{"formula": "Cd₃MgCu₂O₆", "sg": "P31m", "xc": "PET-OMat-S (machine-learned potential)", "C44 [GPa]": 15.11, "Poisson's ratio (Voigt–Reuss–Hill average)": 0.410, "vL (polycrystal) [km s⁻¹]": 4.645, "shear sound speed (polycrystalline) [km s⁻¹]": 1.813, "Debye characteristic temperature from elastic data [K]": 251.5}
{"formula": "Hf₅SiN₈", "sg": "R3̄m", "xc": "PET-MAD-S 1.6 (machine-learned potential)", "C44 [GPa]": 71.71, "Poisson's ratio (Voigt–Reuss–Hill average)": 0.309, "vL (polycrystal) [km s⁻¹]": 5.860, "shear sound speed (polycrystalline) [km s⁻¹]": 3.078, "Debye characteristic temperature from elastic data [K]": 443.8}
{"formula": "W2ReO9", "sg": "P4/mmm", "xc": "PET-OMat-S (machine-learned potential)", "C44 [GPa]": 71.36}
{"formula": "CoNiAl₂", "sg": "R3m", "xc": "EAM (force field)", "remark": "doubtful: it relaxed to a cell whose proportions differ from the given one's by over 8%", "C44 [GPa]": 37.08, "Poisson's ratio (Voigt–Reuss–Hill average)": 0.295, "vL (polycrystal) [km s⁻¹]": 4.929, "shear sound speed (polycrystalline) [km s⁻¹]": 2.657, "Debye characteristic temperature from elastic data [K]": 369.5}
{"formula": "Mn2PtPd5", "sg": "P4/mmm", "xc": "PET-OMat-S (machine-learned potential)", "C44 [GPa]": 83.59, "Poisson's ratio (Voigt–Reuss–Hill average)": 0.339, "vL (polycrystal) [km s⁻¹]": 4.332, "shear sound speed (polycrystalline) [km s⁻¹]": 2.138, "Debye characteristic temperature from elastic data [K]": 289.4}
{"formula": "CdZnSe2", "sg": "R3m", "xc": "PET-OMat-S (machine-learned potential)", "C44 [GPa]": 17.78, "Poisson's ratio (Voigt–Reuss–Hill average)": 0.316, "vL (polycrystal) [km s⁻¹]": 3.798, "shear sound speed (polycrystalline) [km s⁻¹]": 1.970, "Debye characteristic temperature from elastic data [K]": 219.6}
{"formula": "InGaSeTe", "sg": "P-6m2", "xc": "PBE+D3(BJ)", "C44 [GPa]": 9.04, "Poisson's ratio (Voigt–Reuss–Hill average)": 0.273}
{"formula": "In₆AlP₇", "sg": "R3m", "xc": "PET-MAD-S 1.6 (machine-learned potential)", "C44 [GPa]": 27.73, "Poisson's ratio (Voigt–Reuss–Hill average)": 0.294, "empirically estimated Vickers hardness [GPa]": 4.806, "vL (polycrystal) [km s⁻¹]": 4.962, "shear sound speed (polycrystalline) [km s⁻¹]": 2.678, "Debye characteristic temperature from elastic data [K]": 304.7}
{"formula": "Pb2BiTaO6", "sg": "R-3", "xc": "MACE-MPA-0 (machine-learned potential)", "C44 [GPa]": 41.52, "Poisson's ratio (Voigt–Reuss–Hill average)": 0.345, "vL (polycrystal) [km s⁻¹]": 3.919, "shear sound speed (polycrystalline) [km s⁻¹]": 1.909, "Debye characteristic temperature from elastic data [K]": 255.4}
{"formula": "B2 AgMg", "sg": "Pm-3m", "xc": "PBEsol", "C44 [GPa]": 56.48, "Poisson's ratio (Voigt–Reuss–Hill average)": 0.318, "vL (polycrystal) [km s⁻¹]": 4.291, "shear sound speed (polycrystalline) [km s⁻¹]": 2.217, "Debye characteristic temperature from elastic data [K]": 283.8, "expt.": "C44 51.7 GPa (beta', single crystal, 77 K)"}
{"formula": "InGaScAlSe6", "sg": "R3", "xc": "SevenNet-0 (machine-learned potential)", "C44 [GPa]": 12.74}
{"formula": "ReNb", "sg": "Pm3̄m", "case": "under 4 GPa", "xc": "PBE", "C44 [GPa]": 119.8, "Poisson's ratio (Voigt–Reuss–Hill average)": 0.295, "vL (polycrystal) [km s⁻¹]": 5.707, "shear sound speed (polycrystalline) [km s⁻¹]": 3.076, "Debye characteristic temperature from elastic data [K]": 404.5}
{"formula": "Ge₃C", "sg": "P4̄m2", "xc": "GFN1-xTB (tight binding)", "C44 [GPa]": 50.12, "Poisson's ratio (Voigt–Reuss–Hill average)": 0.290, "empirically estimated Vickers hardness [GPa]": 7.060, "vL (polycrystal) [km s⁻¹]": 5.500, "shear sound speed (polycrystalline) [km s⁻¹]": 2.993, "Debye characteristic temperature from elastic data [K]": 377.3}
{"formula": "CuPdSn", "sg": "I4/mmm", "xc": "PET-OMat-S (machine-learned potential)", "C44 [GPa]": 40.41, "Poisson's ratio (Voigt–Reuss–Hill average)": 0.349, "vL (polycrystal) [km s⁻¹]": 4.007, "shear sound speed (polycrystalline) [km s⁻¹]": 1.928, "Debye characteristic temperature from elastic data [K]": 250.2}
{"formula": "Hg5S3Se2", "sg": "R3m", "xc": "PET-MAD-S 1.6 (machine-learned potential)", "C44 [GPa]": 10.87}
{"formula": "NaGaSe2", "sg": "I4/mcm", "xc": "PET-OMat-S (machine-learned potential)", "C44 [GPa]": 9.35, "Poisson's ratio (Voigt–Reuss–Hill average)": 0.335}